Computed values

| Crystal | Case | Theory | Remark | ⁶⁷Zn C_Q [MHz] |
|---|---|---|---|---|
| amorphous gallium-zinc oxide (1:2 Ga:Zn) | Zn atom (bonded to 4 O at 1.93 to 2.07 Å), defect-free quenched configuration #7 | LAK on r2SCAN geometries | such values missed their lab check; a learned potential made the glass | 15.7 |
| amorphous indium-zinc oxide (1:2 In:Zn) | Zn atom (bonded to 5 O; to 4 O without the defect; 3.07 Å from the defect) at an O vacancy holding one H (charge +1; as H on metal; the missing O was bonded to 1 In and 3 Zn; nearest metals Zn at 1.7 Å, Zn at 2.0 Å, Zn at 2.3 Å, In at 2.8 Å and In at 3.1 Å) | HSE06 on r2SCAN geometries | such values missed their lab check; a learned potential made the glass; includes a lasting rearrangement of the glass | 15.8 |